Calculated properties

## cubic barium zirconate, uniaxial [111] strain of +2%
DFT (PBEsol) results
calculated band gap: 3.04 eV
measured: unstrained BaZrO3 (cubic perovskite, Pm-3m): band gap 5.33 eV

## Na5Sb5P6H2 [Cm], under +1.5% shear between [100] and [010]
DFT (PBE) results
effective mass of electrons: 0.45 m0

## intermetallic Li3Hg [Pm-3m], keeping the Ag3Hg lattice
MACE-MPA-0 (machine-learned potential) results
polycrystalline longitudinal elastic wave velocity v_l: 2.592 km/s
transverse elastic wave velocity in the polycrystal: 1.461 km/s
Debye temperature (elastic): 181.4 K

## ZrTe5, sheet, +0.75% biaxial strain in its plane
MACE-MPA-0 (machine-learned potential) results
ΔE vs. the undeformed cell: 1.195 meV/atom
mean in-plane stress (σ_xx + σ_yy)/2 (negative in compression): 0.537 N/m

## intermetallic TiTaCo8Cu2 [R3m], uniaxial [0001] strain of -2%
EAM (force field) results
ΔE vs. the undeformed cell: 3.159 meV/atom
longitudinal stress in uniaxial tension (+) or compression (−): -4.055 GPa

## In3As2Sb [I-4m2]
DFT (PBEsol) results
remark: doubtful
modulus of rigidity (Hill average): 22.52 GPa
Hill-averaged Young's modulus: 58.84 GPa
elastic constant C11: 83.48 GPa
elastic constant C12: 28.83 GPa
elastic constant C13: 39.94 GPa
elastic constant C33: 71.23 GPa

## RbPbI2Br [Pmmm], under 1.5 GPa
DFT (PBEsol) results
calculated minimum vertical band gap: 1.982 eV

## titanium platinum silicide (TiPtSi2) [P21/m]
DFT (PBEsol) results
d_min(Ti–first shell): 2.522 Å
longest center-to-vertex distance in the Ti coordination polyhedron: 2.973 Å

## Pb4S2SeTe [I-4m2]
r2SCAN meta-GGA results
mass per unit volume: 7.720 g/cc
average nearest-neighbor distance: 2.986 Å
lattice parameter a: 6.200 Å
unit-cell parameter c: 12.30 Å
⟨d_NN⟩ (Pb site, 6-fold coordination): 3.094 Å

## yttrium scandium vanadium oxide (YScV2O6) [P-3m1]
DFT (PBEsol) results
electronic DOS in a window of about ±0.2 eV centered on the Fermi energy: 0.305 states/eV per atom
spin polarisation of the electronic states near the Fermi level: 51.56 %
highest spin magnetic moment among all atomic sites: 1.721 μB

## PdB3P3 [Amm2]
GFN1-xTB (tight binding) results
cell volume per atom: 16.4 A^3/atom

## Ga4Al2N3P3 [P3m1], +2% biaxial strain in the (0001) plane
DFT (PBEsol) results
ΔE vs. the undeformed cell: 8.383 meV/atom
average in-plane normal stress (+ tensile, − compressive): 4.412 GPa

## Si7Ge3Sn4 [Imm2], +1% uniaxial strain along [010]
r2SCAN meta-GGA results
lattice parameter a: 4.076 Å
b lattice parameter: 4.152 Å
unit-cell parameter c: 40.72 Å
mass per unit volume: 4.286 g/cc
average nearest-neighbor distance: 2.478 Å
d_min(Ge–first shell): 2.440 Å

## tungsten molybdenum telluride (W3MoTe8) [P-6m2], uniaxial [11-20] strain of -2.4%
DFT (PBEsol) results
calculated band gap: 0.65 eV

## ZnSnO3 [R3c], -2.4% biaxial strain in the (0001) plane
DFT (PBE) results
hole effective mass (harmonic mean over directions): 1.773 m0
ΔE vs. the undeformed cell: 14.51 meV/atom
average in-plane normal stress (+ tensile, − compressive): -8.146 GPa

## gallium aluminum phosphide (Ga3AlP4) [Amm2]
DFT (PBEsol) results
lattice parameter a: 3.852 Å
b lattice parameter: 7.702 Å
unit-cell parameter c: 10.89 Å
mass per unit volume: 3.703 g/cc
average nearest-neighbor distance: 2.357 Å
d_min(Al–first shell): 2.358 Å